Simulation summary

Sb2Se3 (Fdd2, orthorhombic) by LDA -> calculated bandgap 0.69 eV [measured: Sb2Se3 (Pnma): band gap 1.15 eV]
Sb3YZn3 (P63/mmc, hexagonal) by MN12-SX -> calculated bandgap 0.52 eV